First-principles data

tetragonal BaC₂ in I4/mmm, conduction electrons
functional: r2SCAN+SOC
Seebeck coefficient at 300 K and a carrier concentration of 1e+18 cm⁻³: -484 uV/K
Seebeck coefficient at 300 K and a carrier concentration of 1e+19 cm⁻³: -288 uV/K
Seebeck coefficient at 300 K and a carrier concentration of 1e+20 cm⁻³: -116 uV/K
Seebeck coefficient at 300 K and a carrier concentration of 1e+21 cm⁻³: -29 uV/K

ε-VO(PO₄) in Cc, p-type carriers
functional: HSE06+SOC
Seebeck coefficient at 300 K and a carrier concentration of 1e+18 cm⁻³: 718 uV/K
Seebeck coefficient at 300 K and a carrier concentration of 1e+19 cm⁻³: 520 uV/K
Seebeck coefficient at 300 K and a carrier concentration of 1e+20 cm⁻³: 324 uV/K
Seebeck coefficient at 300 K and a carrier concentration of 1e+21 cm⁻³: 142 uV/K

monoclinic BaSb₂ in P2₁/m, p-type carriers
functional: r2SCAN+SOC
remark: The undoped crystal's own electrons and holes change the coefficient by 10 μV/K or more up to 10²⁰ per cm³ at 300 K, up to 10²⁰ at 600 K and up to 10²⁰ at 900 K, and the second set's often at heavier doping and lower temperature too. Those values, of which some even have their sign reversed, hang on the overlap, and on giving electrons and holes the same relaxation time. r2SCAN can close a real gap
Seebeck coefficient at 300 K and a carrier concentration of 1e+18 cm⁻³: -31 uV/K
Seebeck coefficient at 300 K and a carrier concentration of 1e+19 cm⁻³: -27 uV/K
Seebeck coefficient at 300 K and a carrier concentration of 1e+20 cm⁻³: 22 uV/K
Seebeck coefficient at 300 K and a carrier concentration of 1e+21 cm⁻³: 16 uV/K

Ag2MgGeTe4 in I-42m, holes
functional: HSE06+SOC
Seebeck coefficient at 300 K and a carrier concentration of 1e+18 cm⁻³: 384 uV/K
Seebeck coefficient at 300 K and a carrier concentration of 1e+19 cm⁻³: 216 uV/K
Seebeck coefficient at 300 K and a carrier concentration of 1e+20 cm⁻³: 102 uV/K
Seebeck coefficient at 300 K and a carrier concentration of 1e+21 cm⁻³: 37 uV/K

hexagonal DyCuGe in P6₃mc, conduction electrons
functional: HSE06
Seebeck coefficient at 300 K and a carrier concentration of 1e+18 cm⁻³: -18 uV/K
Seebeck coefficient at 300 K and a carrier concentration of 1e+19 cm⁻³: -19 uV/K
Seebeck coefficient at 300 K and a carrier concentration of 1e+20 cm⁻³: -19 uV/K
Seebeck coefficient at 300 K and a carrier concentration of 1e+21 cm⁻³: -16 uV/K

tetragonal Cu₂MgGeSe₄ in I4̄2m, p-type carriers
functional: r2SCAN+SOC
remark: The undoped crystal's own electrons and holes change the coefficient by 10 μV/K or more up to 10¹⁸ per cm³ at 600 K and up to 10¹⁹ at 900 K, and the second set's often at heavier doping and lower temperature too. Those values, of which some even have their sign reversed, hang on the gap, and on giving electrons and holes the same relaxation time. r2SCAN usually makes a gap too narrow. HSE06 gives these bands a gap of 1.15 eV
Seebeck coefficient at 300 K and a carrier concentration of 1e+18 cm⁻³: 533 uV/K
Seebeck coefficient at 300 K and a carrier concentration of 1e+19 cm⁻³: 340 uV/K
Seebeck coefficient at 300 K and a carrier concentration of 1e+20 cm⁻³: 173 uV/K
Seebeck coefficient at 300 K and a carrier concentration of 1e+21 cm⁻³: 71 uV/K

triclinic BaAg₂SiSeS₃ in P1, conduction electrons
functional: HSE06+SOC
Seebeck coefficient at 300 K and a carrier concentration of 1e+18 cm⁻³: -328 uV/K
Seebeck coefficient at 300 K and a carrier concentration of 1e+19 cm⁻³: -148 uV/K
Seebeck coefficient at 300 K and a carrier concentration of 1e+20 cm⁻³: -45 uV/K

half-Heusler HoNiSb, p-type carriers
functional: HSE06
Seebeck coefficient at 300 K and a carrier concentration of 1e+18 cm⁻³: 443 uV/K
Seebeck coefficient at 300 K and a carrier concentration of 1e+19 cm⁻³: 250 uV/K
Seebeck coefficient at 300 K and a carrier concentration of 1e+20 cm⁻³: 90 uV/K
Seebeck coefficient at 300 K and a carrier concentration of 1e+21 cm⁻³: 23 uV/K